DFT-HSE06 predicts that interstitial Ti in monoclinic HfO2 (P21/c) (net spin 0 μB at charge +4 and 1 μB at charge +3) has a configuration-coordinate difference ΔQ between the q = +4 and q = +3 equilibrium geometries of 3.67 amu^½ Å and a maximum ionic displacement between the +4 and +3 charge states of 0.29 Å.